Computed values

Within r2SCAN, w-ZnS:Mg with Mg at 50% of cation sites (relaxed lattice parameters and positions (zero stress), one Zn$_{24}$Mg$_{24}$S$_{48}$ SQS, no configurational averaging) (remark: not checked against measurements) is found to have an a-axis lattice constant of 3.915 Å and a lattice constant c of 6.361 Å. Within LDA, zinc blende AlN with Be on 25% of the cation sites and Ge on 25% of the cation sites (stress-free, one quasi-random Al24Be12Ge12N48 cell) (remark: not checked against measurements) is found to have an a-axis lattice constant of 4.263 Å.